First-principles data

| compound | space group | case | theory | remark | average electron effective mass [m0] |
|---|---|---|---|---|---|
| Sc2O2ClBr | #25 | - | HISS | doubtful | 1.70 |
| BaSrAl2Nb2O10 | #5 | - | r²SCAN | doubtful | 1.60 |
| SrAg2SeTe | #156 | - | GGA-PBEsol | doubtful: the gap is so narrow that the bands may be inverted | 0.07 |
| SrAs2Se2S2 | P1 | - | AM05 | - | 0.31 |
| AuAlTe2 | #122 | - | GGA-PBEsol | doubtful: the gap is so narrow that the bands may be inverted | 0.03 |
| Fr3OI | #194 | - | LDA (VWN) | - | 0.24 |
| SbSeO | #5 | free-standing 2D crystal, thickness 1 layer | r²SCAN+D3(BJ) | - | 0.78 |
| γ-PdCl2 | - | free-standing 2D crystal, 4 monolayers | r²SCAN+rVV10 | - | 0.66 |
| Tl3SbAs2Te6 | #12 | - | HSE | - | 0.11 |
| LiTaIrAl | #216 | - | LDA | - | 0.31 |
| ScBi4SbTe9 | Cm | - | rVV10 | - | 0.21 |
| ZnCdTaN3 | #12 | - | r²SCAN | doubtful | 0.69 |
| Cs8AgAu3Bi4 | C2/m | - | GGA-PBEsol | - | 0.21 |
| CaOBr | C2/m | sheet, 2 layers | LDA | - | 0.93 |
| Mg6ZnHgSe6Te2 | Cm | - | r²SCAN | - | 0.20 |
| YZnAsO | #166 | - | r²SCAN | doubtful | 0.36 |
| Na2MnH6 | #225 | - | vdW-DF-cx+SOC | doubtful | 1.85 |
| SnZrO3 | #148 | - | LDA | doubtful | 0.89 |
| CsMnInCl6 | #149 | - | optB88-vdW | - | 1.30 |
| Mg4ZnCd5Se8Te2 | #8 | - | GGA-PBEsol | - | 0.10 |
| Ca2Pd2TeSeO12 | C2 | - | r²SCAN | - | 2.79 |
| Ag2MnCr2S6 | #12 | - | WC | doubtful: the gap is so narrow that the bands may be inverted | 0.56 |
| HfGeO4 | #125 | - | GGA-PBEsol | doubtful | 0.70 |
| La3LuW6O24 | #1 | - | GGA-PBEsol | - | 2.26 |